DFT results

Crystal, Space group, Case, Functional, Remark, Result
"fluorinated monoclinic ZrO2(-111), with 18.0 F per nm²", -, "top Zr atom (originally bonded to 6 F; already out on the surface, 6.4 Å from its lattice site) carrying 1 TMEDA (TMEDA = tetramethylethylenediamine), in a rebuilt form of the surface, 1.33 nm² cell", r²SCAN+rVV10, "the surface has many rebuilt forms, and lower ones may exist; the surface is metastable, as it has a lower form", Bader atomic charge of Zr 2.75 e; total net charge on the ligands (Bader) 0.30 e; displacement of the Zr atom away from the surface -1.35 Å; shortest surface bond of the Zr atom 2.09 Å; number of surface bonds retained by the Zr atom 4
Zn7MgSe8, F-43m, "zirconium on the zinc site, atomically ordered alloy, substitution at the 4b Wyckoff site, 4 neighbouring Se atoms, average site–Se distance 2.47 Å", r2SCAN, -, "Q_Bader(Zr), q = +2 2.01 e; Q_Bader(Zr), q = +1 1.75 e; Q_Bader(Zr), q = 0 1.42 e"
a-ZrF4, -, "top Zr atom (originally bonded to 6 F) carrying 1 CO, A = 1.39 nm² per surface cell", r²SCAN+rVV10, one site of one small amorphous model, Bader atomic charge of Zr 2.88 e; total net charge on the ligands (Bader) 0.06 e; displacement of the Zr atom away from the surface 0.03 Å; shortest surface bond of the Zr atom 2.04 Å; number of surface bonds retained by the Zr atom 5
β-ZrF4(100) with one added ZrF4 unit, -, "added Zr atom (originally bonded to 6 F) carrying 1 I (the surface has 1 F fewer), A = 1.54 nm² per surface cell", r²SCAN+rVV10, -, Bader atomic charge of Zr 2.77 e; displacement of the Zr atom away from the surface 0.25 Å; shortest surface bond of the Zr atom 2.07 Å; number of surface bonds retained by the Zr atom 3